At the r2SCAN+D3(BJ) level, Cu₂SiO₃ (Cmc2₁, #36) (+1.6% biaxial (100) strain at constant perpendicular cell length) shows an E_strain of 7.634 meV/atom and an average in-plane stress (tensile positive) of 6.011 GPa.
At the vdW-DF2 level, InAl₃Sb₄ (Pmm2, #25) (+1.6% axial strain along [100] at fixed cross-section) shows an E_strain of 1.749 meV/atom and an applied uniaxial stress (σ > 0 for tension) of 0.995 GPa.